DFT results

Br1 I1 N2 Ti2 (Pmm2, no. 25), in the Hf2N2BrI lattice by rev-vdW-DF2 => mean nearest-neighbour distance 2.293 Å, average Ti-site bond length (4 nearest neighbors) 2.065 Å
Ga2 Li1 P1 Se2 (I-4m2, no. 119) by DFT-PBEsol => orientationally averaged effective hole mass (harmonic average) 0.381 m_0, Voigt–Reuss–Hill shear modulus 23.04 GPa, aggregate Young's modulus Y (VRH) 59.93 GPa, C11 110.0 GPa, C12 16.39 GPa
Hf1 S1 Se1 (C2/m, no. 12), under 3 GPa by r2SCAN+D3(BJ) => lattice constant a 23.89 Å, lattice constant b 3.637 Å, length of lattice vector c 6.286 Å, crystal density 7.266 g/cm3, mean nearest-neighbour distance 2.558 Å, shortest Se–neighbor distance in the first coordination shell 2.635 Å
Ba1 Fe4 O7 (P63/m, no. 176), +2.25% strain along [1-100], no Poisson relaxation by DFT (r2SCAN) (remark: not the ground state) => maximum atom-resolved spin moment 4.108 μB, E(ε) − E(0) 4.198 meV per atom, uniaxial stress σ (positive in tension) 4.337 GPa